baddeleyite-type hafnium(IV) oxide, Hf-site In neighboring an O vacancy ($\mathrm{In_{Hf}}$–$\mathrm{V_{O}}$), charge -1, on the O site with 3 Hf at 2.04 to 2.14 Å, atom: Hf with 6 O at 2.00 to 2.23 Å, 2.2 Å from the defect | r2SCAN ΔSCF (remark: such values missed their lab check, which had only other elements; the frozen core may make Hf's shifts 10 to 20% too large) | Hf 4f core-level shift relative to the perfect crystal -0.48 eV | Hf 4f BE shift due to initial-state effects, relative to the perfect lattice -0.24 eV | screening contribution to the Hf 4f binding-energy shift with respect to the pristine crystal -0.24 eV
amorphous SiO2 with 4.1 Si-CH3 per nm², Hf atom (bonded to 4 I, and to 2 O of the surface) of intact adsorbed HfI4, coverage 0.69 per nm² | PBEsol ΔSCF on r2SCAN+rVV10 geometries (remark: its lab check passed, but had no case like this; one small patch, and a learned potential made the glass; its calibration, in a metal, may not carry over; at best metastable, as a reacted form is lower; less sure for a transition metal in a compound) | Hf 4f7/2 BE (vs. E$_{vac}$ of the adsorbate-free surface, one-point calibration to experiment) 21.40 eV
the reaction cyclo[CCHCH(O)CHCHCH]* + O* → cyclo[CCCH(O)CHCHCH]* + OH* on Mo(110) | rev-vdW-DF2 | length of the breaking C-H bond in the transition state 1.58 Å | H-O separation at the saddle point for the nascent bond 1.17 Å | ν$_{imag}$ of the transition state (magnitude, slab frozen) 1189 1/cm | net Bader charge on the adsorbate in the activated complex -2.61 e | zero-point energy contribution to the forward activation barrier -0.14 eV
gaseous SnMeI3, name: triiodo(methyl)tin | PBE0-D3(BJ)//ωB97X-D3(BJ) (remark: not checked against measurements; probably a little low, as the bonds to iodine come out too short) | vertical electron affinity 1.02 eV | vertical electron detachment energy of the anion 2.85 eV
amorphous InGaZnO4 (cooled at 3 K/ps), In atom (bonded to 6 O; 3.91 Å from the defect) at an O vacancy (charge 0; the missing O was bonded to 1 In, 1 Ga and 1 Zn; nearest metals In at 1.7 Å, Zn at 2.0 Å, Ga at 2.1 Å, Zn at 2.8 Å and Ga at 3.1 Å) | r2SCAN (remark: such values missed their lab check, which had only other elements; a learned potential made the glass; it may ionize in a larger cell) | C_Q(¹¹⁵In) 177 MHz | electric field gradient asymmetry parameter 0.70
an O vacancy near the interface of amorphous SiO2 on amorphous InGaZnO4 (model 2), 1.8 Å into the amorphous SiO2 from interface 1, total charge 0, reaction: Si-Si + H2 → Si-H + H-Si | r2SCAN (remark: one path at one site in one model; only H's modes are counted; not checked against measurements) | ΔE$_{ZPE}$‡ (forward, H) 0.001 eV | ΔZPE of the forward barrier for D 0.001 eV | change in reverse barrier height due to zero-point energy, H case -0.121 eV | zero-point correction to the reverse barrier with deuterium -0.085 eV | change in reaction energy due to zero-point energy, for hydrogen 0.122 eV | zero-point vibrational energy (ZPVE) correction to the energy of reaction, deuterium case 0.086 eV
Si(100)-2×1 surface saturated with H–Si–Si–OH dimers, all oriented the same way within a row, C atom (bonded to 3 H and In; one of 3 alike) of intact adsorbed InMe3, surface coverage 0.85 nm⁻² | PBEsol ΔSCF on r2SCAN+rVV10 geometries (remark: its lab check passed, but had no case like this) | C 1s BE (vs. E$_{vac}$ of the adsorbate-free surface, one-point calibration to experiment) 287.58 eV
H-transfer step from adsorbed CH$_2$CHCHC to the Ir(111) surface, CH$_2$CHCHC* → CHCHCHC* + H* | rev-vdW-DF2 | length of the breaking C-H bond in the transition state 1.48 Å | ν$_{imag}$ of the transition state (magnitude, slab frozen) 755 1/cm | net Bader charge on the adsorbate in the activated complex -0.47 e | zero-point energy contribution to the forward activation barrier -0.15 eV